low-cristobalite SiO2(101) carrying 4.9 single silanol (≡Si–OH) sites per nm², etch step (*CH2)2(*O)SiF + H(g) → (*CH2)2SiF• + *OH (H• breaking the Si-O back bond, from the O side; CH2 in place of two of the site's O neighbours), 1.63 nm² surface cell; HSE06-D3(BJ)//r2SCAN+rVV10 (remark: this method missed its lab check on barriers; a lower path may exist; semilocal DFT tends to lower or remove radicals' barriers); activation barrier (from the adsorbed state): 1.84 eV; transition-state energy (relative to the separated reactants): 1.79 eV; reverse barrier: 0.64 eV
Si(110) with one F on each top Si atom, etch step (*Si)SiF3 + Br(g) → *Si• + SiBrF3(g) (Br• breaking the last Si-Si back bond; once the site has reacted with 2 F2), 1.25 nm² surface cell; r2SCAN+rVV10 (remark: this method missed its lab check on barriers; a lower path may exist; semilocal DFT tends to lower or remove radicals' barriers); activation barrier (from the adsorbed state): 0.43 eV; reverse barrier (from the adsorbed products): 3.27 eV; overall barrier (largest rise from any state to a later one, desorption included): 0.43 eV
amorphous Si3N4 with 4.3 F and 4.3 NH per nm², etch step (*N)2(*NH)SiF + CHF3(g) → (*N)2SiF2 + *NH(CHF2) (CHF3 breaking the Si-N back bond (to *NH)), at the Si that starts bonded to F at 1.59, N at 1.69, N at 1.80 and N at 1.84 Å, whose 1.69 Å bond breaks, 1.16 nm² cell; rev-vdW-DF2//r2SCAN+rVV10 (remark: r2SCAN+rVV10 missed its lab check on barriers; a state is metallic, and so sensitive to the k-mesh; a structure isn't fully relaxed; its edge-sharing tetrahedra may be unusually reactive; one patch of a glass that a learned potential made; one site of one small amorphous model; other bonds change too; the surface is metastable, as it has a lower form); activation barrier (from the adsorbed state): 2.25 eV; transition-state energy (relative to the separated reactants): 1.95 eV; reverse barrier: 4.56 eV; overall barrier (largest rise from any state to a later one): 2.25 eV
fluorinated (-111) surface of monoclinic HfO2 with 18.3 F atoms per nm², ligand transfer F* + Al(CH3)3 → CH3* + AlF(CH3)2, which hands CH3 to a top Hf atom (originally bonded to 5 F and 3 O; already with 2 CH3 in place of as many F), 1.31 nm² surface cell; r2SCAN+rVV10 (remark: this method missed its lab check on barriers; a higher saddle may lie on the way; a surface atom is also pulled from its site; the barrier may be largely the molecule's release from another site; the saddle covers only part of the step; the starting surface has a lower form; the surface is metastable, as it has a lower form); activation barrier (from the adsorbed state): 0.75 eV; transition-state energy (relative to the separated reactants): -0.09 eV; reverse barrier (from the adsorbed products): 1.15 eV; overall barrier (largest rise from any state to a later one, desorption included): 2.28 eV